With r2SCAN ΔSCF on r2SCAN+rVV10 geometries, we obtain for a surface Ru atom (bonded to 6 Al and 4 Ru, and to N of the adsorbate; level with the adsorbate-free surface's top heavy atom; one of 2 alike) beside reacted NF3 (split into N (on Al and Ru) and 3 × F (on Al and Ru)) on bare, unpassivated (110) RuAl (adsorption density 1.00 nm⁻²) (remark: its lab check passed, but had no case like this; other products may be lower) a Ru 3d5/2 core-level shift with respect to the substrate line of 0.66 eV, a ΔBE_initial(Ru 3d5/2) vs. substrate peak of 0.68 eV and a Ru 3d5/2 core-level shift from the substrate line (final-state part only) of -0.02 eV.